Computed values

According to HSE06, interstitial H near the GeO2/Ge(110) interface (host a-GeO2, depth from interface 2: 4.8 Å, bonded neighbors: 1 O at q = +1, 1 O at q = -1) (remark: one site in one model; a metastable level; the H stays a proton, with its electrons on the stack's own atoms; its depth differs with its charge; this method missed its lab check) has a transition level above valence band of Ge (0/-1) of 0.47 eV, a transition level below conduction band of Ge (0/-1) of 0.19 eV, a transition level above valence band of amorphous GeO2 (0/-1) of 3.80 eV and a transition level below conduction band of amorphous GeO2 (0/-1) of 1.39 eV.